{"compound": "Li2Cu2SnS4", "space_group": "I-42m", "method": "DFT-PBEsol", "electron effective mass m* [mₑ]": 0.11}
{"compound": "Ca5As3H", "space_group": "P63/mcm", "system": "-2% biaxial strain in the (0001) plane", "method": "DFT-PBEsol", "electron effective mass m* [mₑ]": 0.78}
{"compound": "LaYAl2O6", "space_group": "I-42m", "method": "DFT-PBE", "electron effective mass m* [mₑ]": 0.66}
{"compound": "Al2TeSe", "space_group": "P-6m2", "method": "r²SCAN+D3(BJ)", "electron effective mass m* [mₑ]": 0.56}
{"compound": "BaCaHf2O6", "space_group": "P4/mmm, no. 123", "method": "DFT-r2SCAN", "electron effective mass m* [mₑ]": 0.48}
{"compound": "YSc4GaN6", "space_group": "Cm, no. 8", "method": "DFT-PBEsol", "electron effective mass m* [mₑ]": 0.22}
{"compound": "Mg3F2Br4", "space_group": "I4/mmm", "system": "-1.2% biaxial strain in the (001) plane", "method": "RPBE", "electron effective mass m* [mₑ]": 0.39}
{"compound": "SnSb2Te4", "system": "isolated sheet, biaxial in-plane strain ε = +1.5%", "method": "GLLB-SC", "electron effective mass m* [mₑ]": 0.11}
{"compound": "Lu2InGaO6", "space_group": "R3, no. 146", "method": "DFT-r2SCAN", "electron effective mass m* [mₑ]": 0.32}
{"compound": "1T-tin diselenide", "system": "applied [1-100]–[0001] shear of +3.6%", "measured": "unstrained SnSe2 (trigonal, P-3m1): electron mass 0.4 m_e", "method": "rev-vdW-DF2", "remark": "doubtful: the gap is so narrow that the bands may be inverted", "electron effective mass m* [mₑ]": 0.26}
{"compound": "hafnium titanate", "space_group": "C2/m, no. 12", "system": "uniaxial strain ∥ [010]: -1.5%", "method": "DFT-PBEsol", "electron effective mass m* [mₑ]": 0.80}
{"compound": "cubic silver tantalate", "system": "biaxially strained by +4.5% in the (001) plane, cell otherwise fixed", "method": "DFT-PBEsol", "electron effective mass m* [mₑ]": 0.32}
{"compound": "CaZnO2", "space_group": "P-4m2, no. 115", "method": "PBE+D3(BJ)", "electron effective mass m* [mₑ]": 0.33}
{"compound": "InAlO3", "space_group": "Imma, no. 74", "method": "AM05", "electron effective mass m* [mₑ]": 0.28}
{"compound": "Cd5PbS6", "space_group": "Cm, no. 8", "system": "in the unit cell of Cd5HgS6", "method": "PBE+D3", "electron effective mass m* [mₑ]": 0.31}
{"compound": "Ge2SSe", "system": "isolated sheet, biaxial in-plane strain ε = -2.4%", "method": "revTPSS", "remark": "doubtful", "electron effective mass m* [mₑ]": 0.22}
{"compound": "rutile titanium dioxide", "measured": "TiO2 (anatase, I41/amd): electron mass 1 m_e (approximate)", "method": "DFT-PBE", "remark": "doubtful", "electron effective mass m* [mₑ]": 0.88}
{"compound": "Al7As4Sb3", "space_group": "R3m, no. 160", "system": "biaxially strained by +1% in the (0001) plane, cell otherwise fixed", "method": "DFT (LDA)", "electron effective mass m* [mₑ]": 0.10}
{"compound": "Sc2GaAlO6", "space_group": "Cm, no. 8", "method": "DFT (LDA)", "electron effective mass m* [mₑ]": 0.60}
{"compound": "CsLuC2O6", "space_group": "C2/c, no. 15", "system": "under 20 GPa", "method": "PBE+D3(BJ)", "electron effective mass m* [mₑ]": 1.40}
{"compound": "Sr2OCl2", "space_group": "Cmmm", "system": "at 1.5 GPa", "method": "GLLB-SC", "electron effective mass m* [mₑ]": 0.60}
{"compound": "KBiHf2O6", "space_group": "I-42m, no. 121", "method": "DFT (LDA)", "electron effective mass m* [mₑ]": 0.47}
{"compound": "Hf2As2S", "space_group": "P-3m1", "method": "DFT-PBE", "remark": "doubtful: the gap is so narrow that the bands may be inverted", "electron effective mass m* [mₑ]": 0.33}
{"compound": "yttrium orthoaluminate", "space_group": "R32, no. 155", "method": "DFT-r2SCAN", "electron effective mass m* [mₑ]": 0.56}